First-principles data

compound & space group & functional & result \\
\hline
CoC8O4F4·4H2O & P-1, no. 2 & r2SCAN+U+rVV10 & Curie Weiss temperature -1.3 K \\
CuInHfSe3 & P21/m, no. 11 & DFT (r2SCAN) & quadrupole coupling size (In) 39.2 MHz; highest NQR line (In) 6.44 MHz; field gradient Vzz (Hf) -6.20 ×10²¹ V/m²; field gradient's asymmetry (Hf) 0.40; quadrupole coupling size (Hf) 505 MHz; highest NQR line (Hf) 106 MHz \\
Ni2PdPt & Pmmm, no. 47 & DFT (r2SCAN) & nearest neighbours (Ni–Pt) 2.60 Å; nearest neighbours (Ni–Pd) 2.62 Å \\
Ni2PtSn & P4/mmm & DFT (r2SCAN) & interband ε2 (3 eV) 12; interband ε2 (5 eV) 7.5 \\
Lu3BiSn4O14 & R-3m, no. 166 & DFT (r2SCAN) & electron effective mass 0.51 m_e \\
LaMg2Au2Sn2 & R-3m, no. 166 & DFT (r2SCAN) & plasma frequency 4.24 eV; rms Fermi velocity 7.43 ×10⁵ m/s; resistivity times mean free path 22.0 ×10⁻¹⁶ Ω m²; lowest plasma frequency 4.21 eV; highest plasma frequency 4.30 eV; resistivity times mean free path along best axis 20.9 ×10⁻¹⁶ Ω m² \\
FrWF6 & C2/c, no. 15 & r2SCAN+U & electrons per atom (filled shells, W 5d) 2.9; band centre from the valence band top (filled shells, W 5d) -5.82 eV; electrons per atom (filled shells, F 2p) 5.5; band centre from the valence band top (filled shells, F 2p) -5.03 eV \\
Ag3SeF & P21/c, no. 14 & r2SCAN shifted to the HSE06 gap & calculated onset above band gap 0.09 eV; onset of direct absorption at 10 per μm 2.19 eV; direct absorption at 589 nm 8.1 per μm; efficiency of an ideal solar cell 0.5 μm thick by direct absorption 21.1 % \\